With r2SCAN+rVV10//rev-vdW-DF2, we obtain for the reaction Pt(CH3)F5* + H* → PtF5* + CH4* on Pt(111) (remark: this method puts whole depositions too far uphill) a Δ_rE for separately adsorbed species of 0.29 eV.